r²SCAN+U run on Cl₇Mn₂Rb₃ in I4/mmm finished: enthalpy of formation = -2.0 eV/atom
DFT (r2SCAN) run on Cs₃Na₂O₁₁Os₂ in P1 finished: calculated minimum direct band gap = 1.60 eV
DFT (r2SCAN) run on Eu₂F₆Mg in I4/mmm finished: enthalpy of formation = -4.0 eV/atom
r²SCAN+rVV10 run on NaOH·2H2O in I4mm finished: volume per atom = 8 Å³ per atom
DD-r²SCANH run on LiBS2O8 in P-4 finished: Eg^dir − Eg (DD-r2SCANH) = 0.09 eV
DFT (r2SCAN) run on BaGe₂Pd₃ in Imma finished: volume per atom = 20 Å³ per atom
PBEsol+DMFT at 600 K, paramagnetic run on Ni₃O₄ in Cmmm, double counting: following, kelvin: 600 finished: paramagnetic DMFT band gap = 0.5 eV, maximum persistent local magnetic moment along one axis in the paramagnetic state (DMFT) = 1.9 Bohr magnetons, largest instantaneous local magnetic moment along one axis from DMFT = 1.90 Bohr magnetons
DFT (r2SCAN) run on AuIn₂ in P2₁/m finished: D_calc = 10.50 g/cc, decomposition energy (negative if stable) = 114 meV atom⁻¹, atomisation energy per atom = 2.94 eV/atom, electronic DOS g(EF) = 0.38 per eV per atom; vs expt.: AuIn2 (Fm-3m): density 10.3 g/cm³